amorphous HfO2 with 6.7 OH per nm², surface Hf atom (bonded to 7 O, and to F of the adsorbate; 1.6 Å below the adsorbate-free surface's top heavy atom) beside intact adsorbed SiF2, coverage 0.84 per nm²
functional: r²SCAN on r²SCAN+rVV10 geometries
remark: one small patch, and a learned potential made the glass
Q_Bader of Hf (ground state): 2.69 e
Bader charge of Hf with the core hole (hole charge included): 2.83 e